First-principles data

Compound & Space group & Theory & E$_{f}$ [eV per atom] \\
\hline
monoclinic SnTaNbS$_{6}$ & Cm, #8 & PBEsol & -0.71 \\